Simulation summary

melt-quenched amorphous Si0.56C0.099N0.341:H (9 at.% H, ρ = 2.381 g/cm³) was studied in DFT-r2SCAN (remark: a learned potential made the glass), where its static k value equals 10.123. melt-quenched amorphous Hf0.7Ta0.16Si0.14Ox was studied in r2SCAN+rVV10 (remark: a learned potential made the glass), where its phonon heat capacity Cv(100 K) in the harmonic approximation equals 0.121 J g⁻¹ K⁻¹, its phonon heat capacity Cv(150 K) in the harmonic approximation equals 0.181 J g⁻¹ K⁻¹, its phonon heat capacity Cv(200 K) in the harmonic approximation equals 0.228 J g⁻¹ K⁻¹, its phonon heat capacity Cv(250 K) in the harmonic approximation equals 0.265 J g⁻¹ K⁻¹, its phonon heat capacity Cv(300 K) in the harmonic approximation equals 0.293 J g⁻¹ K⁻¹ and its phonon heat capacity Cv(400 K) in the harmonic approximation equals 0.329 J g⁻¹ K⁻¹.